Q: What does ωB97M-V//ωB97X-D3(BJ) give for dissociative electron ionisation of isolated CrI3 to CrI2⁺ + I + 2e⁻ (cation rearranged) (remark: not checked against measurements; unsure, as CCSD(T) disagrees; includes a large, rough spin-orbit shift)?
A: The thermochemical threshold energy at 0 K is 10.22 eV.

Task: estimate the DD-r2SCAN result for a defect pair of a gallium vacancy defect and nitrogen-site oxygen in wurtzite gallium nitride (in its lowest form at each charge) (remark: the spin is unsure; not checked against measurements).
Answer: transition level above valence band (0/-1) 1.73 eV, pressure coefficient of the transition level's height above the valence band (0/-1) -3 meV/GPa and pressure coefficient of the transition level's depth below the conduction band (0/-1) 40 meV/GPa

Task: estimate the r2SCAN+rVV10 result for a free-standing (110) film of 8 cation layers cut from monoclinic (P21/c) Hf0.5Zr0.5O2 (Hf and Zr in alternate planes, bare) (remark: this method missed its lab check).
Answer: change from the bulk in the spacing between cation layers 7 and 8 (counted from the face with the higher vacuum level) -16.2 %

Task: estimate the r2SCAN with half a core hole result for an O atom (neighbours Zn at 1.92 Å (which has 4 O), Zn at 1.93 Å (4 O), Zn at 1.96 Å (4 O), Zn at 2.02 Å (5 O)) in In-Zn-O in the amorphous phase (In:Zn at. ratio 1:3) (defect-free, quenched sample 1, 1 eV broadening, energy scale calibrated to ZnO's measured peak) (remark: not checked against measurements; a learned potential made the glass).
Answer: peak cross-section of the O K-edge absorption (1st of 4 peaks) 0.84 Mb, peak cross-section of the O K-edge absorption (2nd of 4 peaks) 1.07 Mb, peak cross-section of the O K-edge absorption (3rd of 4 peaks) 0.89 Mb and peak cross-section of the O K-edge absorption (4th of 4 peaks) 0.85 Mb

Task: estimate the PBE0-D3(BJ)//ωB97X-D3(BJ) result for the gas-phase dissociative ionization e⁻ + TiCp2Me2 → TiCpMe2⁺ + Cp + 2 e⁻ (remark: not checked against measurements).
Answer: thermochemical threshold energy at 0 K 9.71 eV

Task: estimate the PBEsol ΔSCF on r2SCAN+rVV10 geometries result for an N atom (bonded to N and O, and to Si of the surface) of intact adsorbed N2O on pristine (010) facet of Pnma NiSi (smallest lattice constant b) (coverage 0.89 per nm²) (remark: not checked against measurements; the thin slab distorts; the surface is metastable, as it has a lower form; at best metastable, as a reacted form is lower; a bond of the surface opens).
Answer: core-level N 1s binding-energy shift (relative to N bonded to N and O in gaseous N2O, after adding the adsorbate-free surface's work function) -7.92 eV

Q: What does r²SCAN give for half-Heusler MgNiBi (F-43m) (remark: not checked against measurements)?
A: The share of the projected density of states at the Fermi level (Mg s orbitals) is 2 %, the share of the projected density of states at the Fermi level (Mg p orbitals) is 3 %, the share of the projected density of states at the Fermi level (Ni s orbitals) is 3 %, the share of the projected density of states at the Fermi level (Ni p orbitals) is 7 %, the share of the projected density of states at the Fermi level (Ni d orbitals) is 41 % and the share of the projected density of states at the Fermi level (Bi s orbitals) is 2 %.

Q: What does r2SCAN+rVV10//rev-vdW-DF2 give for SiC/RhAl(110) with mixed Al/Rh termination (remark: the same calculation in rev-vdW-DF2 missed its lab check)?
A: The formation energy (against CH4(g), SiH4(g) and H2(g)) is 2.27 eV.

Q: What does LAK + Landauer transport give for the Σ55 (756)[11-2] symmetric tilt grain boundary in bcc Mo (remark: the same calculation in r2SCAN missed its lab check)?
A: The specific resistance is 0.824 fΩ m², the mean electron reflection probability is 48.9 % and the Landauer conductance per area is 0.5932 ×10¹⁵ S/m².

Q: What does r2SCAN+rVV10 on rev-vdW-DF2 geometries give for an ordered monolayer of the amine C8H19N (R-NH2 → RNH2*, R = octyl) on bare α-Al2O3(0001) (3.41 molecules per nm², 2 per cell) (remark: not checked against measurements)?
A: The reaction energy per molecule (from the uncoated surface and the gas, negative if favourable) is -2.39 eV.

Task: estimate the ωB97M-V//ωB97X-D3(BJ) result for Lu(OH)2 → Lu(OH) + OH (gas phase) (remark: not checked against measurements).
Answer: bond dissociation energy at 0 K 4.36 eV

Task: estimate the GGA-PBEsol result for platinum hopping between interstitial positions in diamond cubic silicon (path: the lowest for long-range travel, charge 0) (remark: an unconfirmed saddle; the same calculation in r2SCAN missed its lab check).
Answer: lowest principal value of the saddle's elastic dipole less the ground state's orientation average (positive if it expands the crystal) -4.5 eV, middle principal value of the saddle's elastic dipole less the ground state's orientation average (positive if it expands the crystal) -2.3 eV and highest principal value of the saddle's elastic dipole less the ground state's orientation average (positive if it expands the crystal) -1.7 eV

Q: What does transition-state theory on optB88-vdW//r2SCAN+rVV10 give for tetrakis(ethylmethylamido)hafnium adsorbed on bare Pt(111) (1.07 nm² cell) (remark: not checked against measurements; crowded by its periodic images; its electronic state is in doubt)?
A: The Arrhenius activation energy of molecular desorption (250 °C) is 3.58 eV, the log10 of the rate constant of molecular desorption in s⁻¹ (150 °C) is -18.9, the log10 of the rate constant of molecular desorption in s⁻¹ (250 °C) is -10.7, the log10 of the rate constant of molecular desorption in s⁻¹ (350 °C) is -5.2 and the log10 of the rate constant of molecular desorption in s⁻¹ (450 °C) is -1.2.

Q: What does r²SCAN give for cleavage along a (111) plane doped with Cd at Cu sites in Cu (copper) (Fm-3m, cubic) (4.52 Cd per nm² or 1 per 4 primitive cells of the plane, neutral cell, cut between atomic planes 2.06 Å apart) (remark: not checked against measurements)?
A: The change in the rigid work of separation per Cd atom (from the pure crystal's) is -0.66 eV, the peak traction (in rigid separation) is 18.9 GPa and the relative change in the peak traction (from the pure crystal's) is -15.0 %.

Task: estimate the r2SCAN + Boltzmann transport with a constant mean free path result for LiMg2Tl (Fm-3m) (r2SCAN structure) (remark: this method missed its lab check; the lattice has imaginary phonons at 295 K in one or more functionals; the bands' parts of the mean Hall coefficient nearly cancel, so unequal scattering could change even its sign).
Answer: ordinary weak-field Hall coefficient at 295 K (negative if electron-like) 1.40 ×10⁻¹⁰ m³/C

Q: What does r2SCAN+rVV10 with HSE06 band edges give for tungsten-site chromium in 2H-tungsten diselenide (remark: a lower state may be missing; less sure for a partly filled d or f shell; this method missed its lab check)?
A: The transition level above valence band (0/-1) is 1.03 eV and the transition level below conduction band (0/-1) is 0.47 eV.